First-principles data

Q: What does r2SCAN meta-GGA give for the (001) surface of Ag4SiO4 [P42/n] (7.0 Å film)?
A: The surface energy σ is 0.74 J m-2.

Task: estimate the r2SCAN+SOC result for Ca2Pd [P-62m, No. 189] (remark: doubtful: it includes the strain energy of another functional's geometry).
Answer: formation energy from the elements -0.50 eV atom⁻¹